Calculated properties

Q: What does HSE06 give for interstitial Ti in amorphous HfO2 (mean over sites) (remark: this method missed its lab check; a learned potential made the glass; only 1 of 5 sites gave a value)?
A: The vertical level above valence band (charge +1 to 0) is 5.53 eV and the vertical level below conduction band (charge +1 to 0) is 0.11 eV.

Task: estimate the HSE06 result for Ir_Ga in InGaZnO glass (atomic ratio In:Ga:Zn:O = 14.3:14.3:14.3:57.1) (average over sites) (remark: this method missed its lab check; a learned potential made the glass).
Answer: vertical level above valence band (charge +2 to +1) 2.17 eV, vertical level below conduction band (charge +2 to +1) 0.52 eV, vertical level above valence band (charge +1 to +2) 0.34 eV, vertical level below conduction band (charge +1 to +2) 2.35 eV, vertical level above valence band (charge 0 to +1) 1.16 eV and vertical level below conduction band (charge 0 to +1) 1.53 eV